DFT results

Compound	Space group	Method	Magnetization M [Bohr magnetons per atom]
Hf3B2N2	R-3m	DFT-r2SCAN	0.0
FeB4O7	Cmcm, #63	r2SCAN+U	0.0